1. O5Sc2Sr2 [P4/mmm, no. 123]: GGA-PBEsol GH 30.31 GPa, polycrystalline Young's modulus (Hill) 83.95 GPa, elastic tensor component C11 175.9 GPa, elastic tensor component C12 172.2 GPa, elastic tensor component C13 66.87 GPa
2. F6GaY [Fm-3m, no. 225], under biaxial strain of +2% in the (001) plane, other dimensions fixed: HSE06 theoretical band gap 8.69 eV
3. Ba3HfO9SnTi [P3m1, no. 156]: vdW-DF-cx cell volume per atom 13.9 Å3/atom
4. Ca2LaNiSr [P4/mmm, no. 123]: HSE06 average DOS within approximately ±0.2 eV of the Fermi level 0.548 states/eV per atom, GH 16.21 GPa, polycrystalline Young's modulus (Hill) 40.46 GPa, elastic tensor component C11 44.32 GPa, elastic tensor component C12 11.85 GPa, elastic tensor component C13 18.40 GPa